Computed values

Compound	Symmetry	System	Functional	Remark	Result
La2SeO6	C2/c	-	AM05	doubtful: it includes the strain energy of another functional's geometry	E_form -2.2 eV atom⁻¹
NbMoS2Se2	P3m1	point defect Vac_Se^{0} (site 2 of 4), 36-site supercell	GFN1-xTB (tight binding)	-	DOS within ~0.4 eV of EF 0.567 states/eV per atom